Calculated properties

Crystal & Symmetry & System & Method & Result \\
\hline
C₇H₁₃ClOPdS & #2 & - & r2SCAN+rVV10 & elastic shear modulus 7.5 GPa; tensile modulus 19.1 GPa; lateral contraction ratio ν 0.27; calculated density 2.12 g cm⁻³; K 13.9 GPa; universal anisotropy index A^U 0.90 \\
geigerite Mn₅(HAsO₄)₂(AsO₄)₂·10H₂O & - & - & r2SCAN+U & electron band mass 0.52 m_e \\
Ti2Zn3Ga3 & Pmmm & - & r2SCAN & principal EFG component Vzz at the Ti site 0.28 ×10²¹ V/m²; η of the EFG at Ti 0.76; Ti quadrupolar coupling constant CQ (absolute value) 1.70 MHz; max. NQR freq. (Ti) 0.342 MHz \\
AlGa₄Pt₃La₂ & #115 & - & r2SCAN & principal EFG component Vzz at the La site 7.45 ×10²¹ V/m²; η of the EFG at La 0.23; La quadrupolar coupling constant CQ (absolute value) 37.1 MHz; max. NQR freq. (La) 7.91 MHz; principal EFG component Vzz at the Al site -1.80 ×10²¹ V/m²; η of the EFG at Al 0.00 \\
AlNb₂TaB₈ & #191 & - & r2SCAN & partial DOS of Ta 5d states at EF per eV and Ta atom 0.63; partial DOS of Nb 4d states at EF per eV and Nb atom 0.74; partial DOS of Al 3p states at EF per eV and Al atom 0.031; partial DOS of B 2p states at EF per eV and B atom 0.094 \\
Pt₂Pd₄Mg₂B & #139 & - & r2SCAN & unscreened free-electron (Drude) plasma energy 4.23 eV; lowest of the three principal unscreened plasma energies 4.09 eV; plasmonic FOM (−Re ε/Im ε) at 633 nm 0.49; absorptance averaged over the solar spectrum in the opaque limit 37 %; visible transmittance T_vis at a film thickness of 10 nm 23 %; spectral width of the hyperbolic regime 0.00 eV \\
AgBa₄N & #14 & - & r2SCAN & number of electrons in occupied 5p states per Ba atom 6.0; band center ε_5p − EF of occupied Ba states -14.32 eV; number of electrons in occupied 4d states per Ag atom 9.9; band center ε_4d − EF of occupied Ag states -4.89 eV; number of electrons in occupied 2p states per N atom 4.7; band center ε_2p − EF of occupied N states -2.30 eV \\
Ti2Ta3Ru & P63/mmc & 99Ru Mössbauer spectrum & r2SCAN & Ru Mössbauer isomer shift with respect to ruthenium metal 0.30 mm/s; signed quadrupole coupling constant (QCC) of Ru 0.39 mm/s; principal EFG component Vzz at the Ru site 5.03 ×10²¹ V/m²; η of the EFG at Ru 0.00 \\
HfCa₂H₈ & #44 & - & r2SCAN & me*[001] 0.92 m_e; electron effective mass me* along the a direction 1.1 m_e; electron effective mass me* along the b direction 1.5 m_e \\
BaAg & Cmcm & - & r2SCAN & optical reflectivity R at 450 nm 43 %; optical reflectivity R at 550 nm 49 %; optical reflectivity R at 633 nm 54 %; optical reflectivity R at 650 nm 55 % \\
Co2RhGa3 & P4/mmm & - & r2SCAN & volume per atom 12.3 A^3/atom \\
dolomite-type SrSnB₂O₆ & #148 & - & r2SCAN & O quadrupolar coupling constant CQ (absolute value) 4.75 MHz; max. NQR freq. (O) 1.27 MHz \\
ReAgNaCl₆ & #163 & - & r2SCAN+rVV10 & volume per atom 23.4 A^3/atom \\
CrCa₇N₆ & #60 & - & r2SCAN & VB1–VB2 splitting in the spin channel of the VBM 0.03 eV \\
Al₂ScNa₃Se₆ & #12 & - & r2SCAN & E_f -1.38 eV per atom \\
PtMo₃N & #221 & - & r2SCAN & real permittivity ε′ at 633 nm -0.81; optical dielectric constant (imaginary part, 633 nm) 20 \\
HgCrSeO6 & C2 & - & HSE06 & theoretical energy band gap 2.39 eV \\
ZrTlLiBr₆ & #163 & - & HSE06 & theoretical energy band gap 2.96 eV \\
Gd₂Si₂O₇ & #12 & - & r2SCAN & incompressibility 141 GPa \\
Sn₃Pd₂RuMg₃ & #189 & - & r2SCAN & elastic shear modulus 35.9 GPa; tensile modulus 96.0 GPa; lateral contraction ratio ν 0.34; calculated density 7.39 g cm⁻³; K 94.5 GPa; universal anisotropy index A^U 0.25 \\
La₂PS & #59 & - & r2SCAN+rVV10 & real permittivity ε′ at 633 nm 4.6; optical dielectric constant (imaginary part, 633 nm) 1.2 \\
NiRhZnGe & I-4m2 & - & r2SCAN & interband imaginary permittivity ε″ at 3 eV 10; interband imaginary permittivity ε″ at 5 eV 12 \\
ErLi₃Sb₂ & #164 & - & r2SCAN & reflectance dip wavelength 460 nm; reflectance at the dip 37 % \\
PtY₂LiO₆ & #14 & - & HSE06 & theoretical smallest direct band-gap energy Eg,dir 1.12 eV \\
Sr₃P & #166 & - & r2SCAN+rVV10 & interband imaginary permittivity ε″ at 0.5 eV 21; interband imaginary permittivity ε″ at 0.75 eV 15; interband imaginary permittivity ε″ at 1 eV 11; interband imaginary permittivity ε″ at 1.25 eV 7.2; interband imaginary permittivity ε″ at 1.5 eV 6.9; interband imaginary permittivity ε″ at 2 eV 5.4 \\
OsYbB₂ & #62 & - & r2SCAN & volume per atom 12.0 A^3/atom \\
PuRb₂O₃ & #12 & - & r2SCAN shifted to the HSE06 gap & threshold energy for direct absorption of 1 per micrometer 2.82 eV; theoretical absorption threshold measured from the band-gap energy 0.00 eV; threshold energy for direct absorption of 10 per micrometer 3.04 eV; α at 589 nm (direct transitions only) 0.00 per μm; ideal solar cell efficiency for a 0.5 μm thick absorber with direct absorption only 6.8 % \\
SnPt₃La₂Si₄ & #115 & - & r2SCAN & real permittivity ε′ at 633 nm 4.2; optical dielectric constant (imaginary part, 633 nm) 17 \\
GaIn₂Au₈ & #71 & - & r2SCAN & interband imaginary permittivity ε″ at 3 eV 8.0; interband imaginary permittivity ε″ at 5 eV 4.2 \\
CaRaBr₄ & #13 & - & r2SCAN+rVV10 & E_f -2.37 eV per atom \\
C8H9F2N3O4 & P21 & - & r2SCAN+rVV10 & bulk modulus divided by modulus of rigidity 2.00; speed of sound (longitudinal) 4.09 km s⁻¹; S-wave velocity VS 2.24 km s⁻¹; vm 2.50 km s⁻¹; θD 361 K; lower limit of lattice thermal conductivity 1.1 W/m-K \\
Ba₂P₆O₁₇ & #14 & - & r2SCAN & principal EFG component Vzz at the Ba site -10.6 ×10²¹ V/m²; η of the EFG at Ba 0.50; Ba quadrupolar coupling constant CQ (absolute value) 60.7 MHz; max. NQR freq. (Ba) 31.6 MHz \\